First-principles data

formula & symmetry & functional & remark & enthalpy of mixing ΔH_mix from the F-43m end members InSb and GaSb [meV/atom] \\
\hline
In3GaSb4 & P-43m & PBE+D3(BJ) & doubtful: it includes the strain energy of another functional's geometry & 10.14 \\